PbSnSSe (No. 156) | DFT (PBEsol) | softest optical mode frequency at q = 0 (negative if unstable) 38.62 1/cm
YScInN3 (I4mm) | DFT (PBE) | softest optical mode frequency at q = 0 (negative if unstable) 85.97 1/cm
Ta₂NbC₃ (No. 164) | DFT-LDA | softest optical mode frequency at q = 0 (negative if unstable) 111.8 1/cm
Ti₃Pt₂NiGe₃ (No. 119) | DFT (PBE) | softest optical mode frequency at q = 0 (negative if unstable) 86.62 1/cm
ZrWTi2C4 (R-3m) | PET-OMat-S (machine-learned potential) | softest optical mode frequency at q = 0 (negative if unstable) 88.88 1/cm
RuRh₅ (No. 12) | PET-OMat-S (machine-learned potential) | softest optical mode frequency at q = 0 (negative if unstable) 124.9 1/cm
NiSnSb₂ (No. 160) | PET-OMat-S (machine-learned potential) | softest optical mode frequency at q = 0 (negative if unstable) 28.28 1/cm
GeSi3C3Sn (Cm) | DFT (PBEsol) | softest optical mode frequency at q = 0 (negative if unstable) 149.4 1/cm
Ga2Al2SiO8 (C2/m) | MACE-MPA-0+D3(BJ) (machine-learned potential) | softest optical mode frequency at q = 0 (negative if unstable) 159.7 1/cm
SnSi₂CGe₂ (No. 44) | PET-OMAD-S (machine-learned potential) | softest optical mode frequency at q = 0 (negative if unstable) 63.46 1/cm
Pd₂Ni₅ (No. 12) | MEAM (force field) | softest optical mode frequency at q = 0 (negative if unstable) 109.8 1/cm
CdGeSe₃ (No. 160) | rVV10 | softest optical mode frequency at q = 0 (negative if unstable) -32.53 1/cm
HfTaSe₄ (No. 10) | DFT-LDA | softest optical mode frequency at q = 0 (negative if unstable) 78.43 1/cm
Fe₂CoAl (No. 123) | DFT (PBEsol) | softest optical mode frequency at q = 0 (negative if unstable) 147.6 1/cm
In₅N₂As₃ (No. 160) | DFT (PBEsol) | softest optical mode frequency at q = 0 (negative if unstable) 27.82 1/cm
ordered HgS₀.₅Se₀.₅ (No. 156) | Stillinger-Weber (force field) | softest optical mode frequency at q = 0 (negative if unstable) 49.95 1/cm
CuZnS2 (P3m1) | DFT (PBEsol) | softest optical mode frequency at q = 0 (negative if unstable) 70.42 1/cm
YSc₂AlN₄ (No. 12) | PET-OMAD-S (machine-learned potential) | softest optical mode frequency at q = 0 (negative if unstable) -43.97 1/cm
La2YLuO6 (P3m1) | SevenNet-0 (machine-learned potential) | softest optical mode frequency at q = 0 (negative if unstable) 53.37 1/cm
HfSn2S6 (C2/m) | PET-OMAD-S+D3(BJ) (machine-learned potential) | softest optical mode frequency at q = 0 (negative if unstable) 42.66 1/cm
CoPtPdNi (No. 99) | PET-OMat-S (machine-learned potential) | softest optical mode frequency at q = 0 (negative if unstable) 92.42 1/cm
MnFe₂Ni₃ (No. 10) | MEAM (force field) | softest optical mode frequency at q = 0 (negative if unstable) 59.92 1/cm
ordered RuGe₀.₅Si₀.₅ (No. 4) | DFT (PBE) | softest optical mode frequency at q = 0 (negative if unstable) 131.2 1/cm
PdAuSn₈ (No. 21) | DFT (PBE) | softest optical mode frequency at q = 0 (negative if unstable) 35.02 1/cm